DFT results

| Crystal | Space group | Functional | Volume [Å³/atom] |
|---|---|---|---|
| GaClBr2 | P1 | HSE06+D3(BJ) | 25.6 |